r2SCAN+U predicts that LiCo2O4 (space group No. 10) has a mean Bader atomic volume of lithium of 3.0 Å^3, a mean Bader atomic volume of cobalt of 6.9 Å^3 and a mean Bader atomic volume of oxygen of 12.0 Å^3.

r2SCAN meta-GGA gives CePd2Ge (space group No. 62) a mean Bader atomic volume of cerium of 20.4 Å^3, a mean Bader atomic volume of palladium of 20.1 Å^3 and a mean Bader atomic volume of germanium of 17.2 Å^3.

r2SCAN meta-GGA gives CaNi2In3 (space group No. 63) a mean Bader atomic volume of calcium of 14.9 Å^3, a mean Bader atomic volume of nickel of 16.7 Å^3 and a mean Bader atomic volume of indium of 23.3 Å^3.

r2SCAN+U predicts that YbFeTeO6 (space group No. 163) has a mean Bader atomic volume of ytterbium of 12.7 Å^3, a mean Bader atomic volume of iron of 7.5 Å^3, a mean Bader atomic volume of tellurium of 8.3 Å^3 and a mean Bader atomic volume of oxygen of 13.5 Å^3.

r2SCAN+rVV10 gives KYCuBr5 (space group No. 15) a mean Bader atomic volume of potassium of 22.9 Å^3, a mean Bader atomic volume of yttrium of 14.8 Å^3, a mean Bader atomic volume of copper of 16.0 Å^3 and a mean Bader atomic volume of bromine of 39.6 Å^3.

r2SCAN+rVV10 gives AgIn3Sn2Se8 (space group No. 160) a mean Bader atomic volume of silver of 24.5 Å^3, a mean Bader atomic volume of indium of 17.4 Å^3, a mean Bader atomic volume of tin of 22.6 Å^3 and a mean Bader atomic volume of selenium of 32.0 Å^3.

r2SCAN meta-GGA gives Hf2Al (space group No. 194) a mean Bader atomic volume of hafnium of 19.0 Å^3 and a mean Bader atomic volume of aluminum of 21.2 Å^3.

r2SCAN meta-GGA predicts that Pt9AgGa2 (space group No. 123) has a mean Bader atomic volume of platinum of 16.5 Å^3, a mean Bader atomic volume of silver of 13.5 Å^3 and a mean Bader atomic volume of gallium of 10.1 Å^3.

r2SCAN meta-GGA gives CaRhCuGe2 (space group No. 119) a mean Bader atomic volume of calcium of 13.5 Å^3, a mean Bader atomic volume of rhodium of 20.5 Å^3, a mean Bader atomic volume of copper of 14.5 Å^3 and a mean Bader atomic volume of germanium of 19.8 Å^3.

r2SCAN meta-GGA gives LaPd2P (space group Cmcm) a mean Bader atomic volume of lanthanum of 21.2 Å^3, a mean Bader atomic volume of palladium of 20.2 Å^3 and a mean Bader atomic volume of phosphorus of 17.1 Å^3.

r2SCAN+rVV10 gives niobia (Nb2O5) (space group No. 11) a mean Bader atomic volume of niobium of 9.6 Å^3 and a mean Bader atomic volume of oxygen of 13.4 Å^3.

r2SCAN meta-GGA predicts that Si (space group Cm) has a mean Bader atomic volume of silicon of 21.4 Å^3.